{"compound": "Rb2NpBr4Cl2", "space_group": "C2/m", "method": "r2SCAN+U", "V/N [A^3/atom]": 35}